Simulation summary

Crystal  System  Theory  Remark  Passivation reaction energy (negative if exothermic) exchanging atoms with rhombohedral Sb and Si (Fermi level at mid-gap of Si) [eV]
Si(001) surface covered with SiO$_2$  Si dangling bond (backed by three Si, a model of the Pb1 centre) with Sb in place of the Si near the interface, located in Si, interface 2 at a distance of 0.7 Å  HSE06  one site in one model; not checked against measurements  -1.05